According to a collision-limit estimate on ωB97M-V//PBE0-D3(BJ), the gas-phase reaction Pt(CO)3(NMe3) → Pt(CO)2(NMe3) + CO (remark: not checked against measurements) has an upper limit of log10 k∞ (k∞ in s⁻¹) at 200 °C of 12.0.
According to a collision-limit estimate on ωB97M(2)//PBE0-D3(BJ), the gas-phase reaction SeCl(OH) → SeCl + OH (remark: not checked against measurements) has an upper limit of log10 k∞ (k∞ in s⁻¹) at 200 °C of -13.6, an upper limit of log10 k∞ (k∞ in s⁻¹) at 300 °C of -8.3 and an upper limit of log10 k∞ (k∞ in s⁻¹) at 400 °C of -4.6.